When HfO₂, tetragonal, S.G. P42/nmc, cation sites 6.25% Y and 3.12% W (fully relaxed, single Hf₂₉Y₂WO₆₄ SQS) is calculated with DFT (PBEsol) (remark: not checked against measurements; the tetragonal cell is distorted, and is tetragonal only on average; the atoms moved further after the cell was relaxed, which leaves some stress), the shortest edge of the pseudocubic cell is 5.066 Å, the middle edge of the pseudocubic cell is 5.075 Å and the longest edge of the pseudocubic cell is 5.182 Å. When P42/nmc HfO₂ with 3.12% of the anion sites occupied by N and 3.12% by H (no external stress, supercell composition Hf₃₂O₆₀N₂H₂) is calculated with HSE06 hybrid DFT (remark: not checked against measurements; the tetragonal cell is distorted, and is tetragonal only on average), the shortest edge of the pseudocubic cell is 5.065 Å, the middle edge of the pseudocubic cell is 5.077 Å and the longest edge of the pseudocubic cell is 5.198 Å.